Calculations on Mo(321) with adsorbed C2H6 with rev-vdW-DF2 yield a change in zero-point energy upon adsorption of 0 eV, a net atoms-in-molecules (AIM) charge of the adsorbate of -0.05 e, a work function change upon adsorption at one adsorbate per 1.11 nm² of -0.48 eV and a wavenumber of the stiffest harmonic adsorbate mode of 3023 cm⁻¹.